## La4Bi3Te in I4/mmm, #139
DFT (r2SCAN) results
resistivity at 300 K: 30.2 μΩ cm

## Ag3SiS4 in I-42m, #121
DFT (r2SCAN) results
resistivity at 300 K: 217.9 μΩ cm

## Laves phase Mg2Cu3Si
DFT (PBEsol) results
resistivity at 300 K: 6.9 μΩ cm

## ThCu2In in Fm-3m, #225
DFT (r2SCAN) results
resistivity at 300 K: 23.8 μΩ cm